First-principles data

formula	symmetry	case	functional	remark	ΔE_sub [eV]
Pt2Al3	P-3m1, trigonal	Sn-for-Al substitution (11-fold site), (0001)-oriented, in-plane biaxial strain of -0.8%, 1 of 27 sites doped	SevenNet-0 (machine-learned potential)	-	1.20
Ga3Al2Sb5	Cm, monoclinic	Cd-for-Ga substitution (site 2 of 3), 1 out of 9	GGA-PBEsol	-	0.54
NbSi2	P3112	Hf substituting for Nb, 1 in 9	GGA-PBEsol	-	0.17
AgInTe2	R3m	Cu substituting for Ag, 1 in 7	MACE-MPA-0 (machine-learned potential)	-	-0.03
SnGe2O6	C2/c, monoclinic	Bi-for-Sn substitution, 1 out of 4	PET-OMat-S+D3(BJ) (machine-learned potential)	-	2.28
scheelite-type CaSeO4	-	F-for-O substitution, 1 out of 16	GGA-PBE	doubtful: it includes the strain energy of another functional's geometry	-0.89
AlZn	P-6m2, hexagonal	In-for-Al substitution, 1 out of 18	PBE+D3	doubtful: it includes the strain energy of another functional's geometry	0.64
Ba2PdO3	Immm, orthorhombic	P-for-O substitution (next to 1 Pd), 1 out of 15	MS2	doubtful: it includes the strain energy of another functional's geometry	5.29
rock-salt VC	-	Sc-for-vanadium substitution, 1 out of 16	optB88-vdW	doubtful: it includes the strain energy of another functional's geometry	-0.08
SrCdPI	Pmm2, orthorhombic	Hg-for-Cd substitution, 1 out of 8	GGA-PBEsol	-	0.04
WMoN2	P-3m1, trigonal	Hf-for-W substitution, 1 out of 9	r²SCAN	-	-2.70
LiBO2	P21/c	N substituting for O (4-fold site), 1 in 16	LDA	doubtful: it includes the strain energy of another functional's geometry	5.64
Ti2Ru3RhAl2	P4/mmm, tetragonal	Pd-for-Rh substitution, 1 out of 4	MACE-MPA-0 (machine-learned potential)	-	0.61
B6As	R-3m, rhombohedral	Si-for-As substitution, 1 out of 4	LDA	doubtful: it includes the strain energy of another functional's geometry	1.66
ZrAl3	C2/m, monoclinic	Hf-for-Zr substitution, 1 out of 8	GGA-PBE	doubtful: it includes the strain energy of another functional's geometry	0.38
In2GaTe3	P-3m1, trigonal	Si-for-Ga substitution, 1 out of 4	WC	doubtful: it includes the strain energy of another functional's geometry	0.79